Calculated properties

When the reaction Al(acnac)* + F* + Hacnac(g) → Al(acnac)2* + HF(g) (acnac = 4-iminopent-2-en-2-olate) at a top Al atom (originally bonded to 6 F) on α-AlF₃(011̄2), six-coordinated site (1.92 nm^2 surface supercell) is calculated with HSE06-D3(BJ)//r2SCAN+rVV10 (remark: not checked against measurements; a state may be metastable), the ΔE of ligand uptake is 0.14 eV. When the reaction Sn(dmae)2* + F* + Hdmae(g) → Sn(dmae)3* + HF(g) (dmae = 2-dimethylaminoethoxide) at a top Sn atom (originally bonded to 6 F) on SnF4(001) (1.65 nm² cell) is calculated with r2SCAN+rVV10 (remark: not checked against measurements; a state may be metastable; crowded by its periodic images), the ΔE of ligand uptake is -0.40 eV. When the reaction Y(hfac)* + F* + Hhfac(g) → Y(hfac)2* + HF(g) at the added Y atom (originally bonded to 6 F) on YF₃ (010) with one YF₃ unit added (1.66 nm^2 surface supercell) is calculated with rev-vdW-DF2//r2SCAN+rVV10 (remark: not checked against measurements), the ΔE of ligand uptake is 0.02 eV. When the reaction Cu* + CNCH3(g) → Cu(CNCH3)* at a top Cu atom (originally bonded to 4 Cl) on (001)-oriented CuCl₂ surface (1.67 nm^2 surface supercell) is calculated with RPBE//r2SCAN+rVV10 (remark: not checked against measurements; a lower magnetic state may exist; a structure isn't fully relaxed; another spin state is close in energy; includes a change of distant moments; its electronic state is in doubt), the ΔE of ligand uptake is -0.54 eV. We ran HSE06-D3(BJ)//r2SCAN+rVV10 on the reaction Co* + CH3COOH(g) → Co(CH3COO)* + H* (on O) at a top Co atom (originally bonded to 5 O) on CoO(100) at zero adsorbate coverage (1.42 nm^2 surface supercell) (remark: not checked against measurements) and found that its ΔE of ligand uptake is -1.46 eV. When the reaction Sc(OH)* + F* + H2O(g) → Sc(OH)2* + HF(g) at a top Sc atom (originally bonded to 5 F) on 5-fold site on the ScF₃(100) surface (1.62 nm^2 surface supercell) is calculated with HSE06-D3(BJ)//r2SCAN+rVV10 (remark: not checked against measurements; includes a rearrangement of the surface), the ΔE of ligand uptake is 0.48 eV. We ran RPBE//r2SCAN+rVV10 on the reaction NiCl2(N2H4)* + N2H4(g) → NiCl2(N2H4)2* at the added Ni atom (originally bonded to 3 Ni) on Ni(111) with a single adatom (1.30 nm^2 surface supercell) (remark: not checked against measurements; a state may be metastable) and found that its ΔE of ligand uptake is -0.17 eV. When the reaction Ni(PEt3)* + PEt3(g) → Ni(PEt3)2* at the added Ni atom (originally bonded to 4 Cl) on NiCl₂ (101̄4) with one NiCl₂ unit added (1.44 nm^2 surface supercell) is calculated with HSE06-D3(BJ)//r2SCAN+rVV10 (remark: not checked against measurements; another spin state is close in energy), the ΔE of ligand uptake is -1.22 eV. We ran r2SCAN+rVV10 on the reaction Ga(NMe2)* + F* + HNMe2(g) → Ga(NMe2)2* + HF(g) at the added Ga atom (originally bonded to 6 F) on GaF₃ (011̄2) with one GaF₃ unit added (2.01 nm^2 surface supercell) (remark: not checked against measurements; a state may be metastable) and found that its ΔE of ligand uptake is -0.27 eV. When the reaction Ti* + F* + H(Me2amd)(g) → Ti(Me2amd)* + HF(g) (Me2amd = N,N'-dimethylacetamidinate) at a top Ti atom (originally bonded to 4 O and 2 F) on fluorinated anatase TiO₂(101) carrying 10.3 F/nm² (1.16 nm^2 surface supercell) is calculated with rev-vdW-DF2//r2SCAN+rVV10 (remark: not checked against measurements), the ΔE of ligand uptake is 0.28 eV. We ran RPBE//r2SCAN+rVV10 on the reaction In(dmae)2* + F* + Hdmae(g) → In(dmae)3* + HF(g) (dmae = 2-dimethylaminoethoxide) at a top In atom (originally bonded to 3 O and 3 F) on fluorinated (111)-oriented slab of bixbyite In₂O₃ with 3.4 × 10¹⁴ fluorine atoms per cm² (1.78 nm^2 surface supercell) (remark: not checked against measurements; a state may be metastable; crowded by its periodic images) and found that its ΔE of ligand uptake is 1.18 eV. We ran rev-vdW-DF2//r2SCAN+rVV10 on the reaction Ga(HCOO)* + Cl* + HCOOH(g) → Ga(HCOO)2* + HCl(g) at a top Ga atom (originally bonded to 3 N and 2 Cl) on GaN(0001), with three Cl for every four top Ga atoms (1.05 nm² cell) (remark: not checked against measurements; a state may be metastable; the polar slab has an unscreened field) and found that its ΔE of ligand uptake is 3.06 eV. When the reaction Ni* + F* + Si(CH3)3(OCH3)(g) → Ni(OCH3)* + SiF(CH3)3(g) at a top Ni atom (originally bonded to 5 F) on NiF2(110) (1.20 nm² cell) is calculated with r2SCAN+rVV10 (remark: not checked against measurements), the ΔE of ligand uptake is -0.62 eV. When the reaction Zr(CH3COO)* + F* + CH3COOH(g) → Zr(CH3COO)2* + HF(g) at a top Zr atom (originally bonded to 6 F) on β-ZrF4(100) (1.54 nm² cell) is calculated with rev-vdW-DF2//r2SCAN+rVV10 (remark: not checked against measurements), the ΔE of ligand uptake is -0.23 eV. When the reaction Cu(py)* + pyridine(g) → Cu(py)2* (py = pyridine) at a top Cu atom (originally bonded to 3 Cl) on CuCl(110) (1.60 nm² cell) is calculated with RPBE//r2SCAN+rVV10 (remark: not checked against measurements; the whole slab distorted, so it may not be the real surface), the ΔE of ligand uptake is 0.01 eV. When the reaction Hf(OCH3)3* + F* + Si(CH3)3(OCH3)(g) → Hf(OCH3)4* + SiF(CH3)3(g) at a top Hf atom (originally bonded to 6 F) on amorphous-state HfF₄ (1.39 nm^2 surface supercell) is calculated with rev-vdW-DF2//r2SCAN+rVV10 (remark: not checked against measurements; a state may be metastable; one site of one small amorphous model), the ΔE of ligand uptake is 0.00 eV.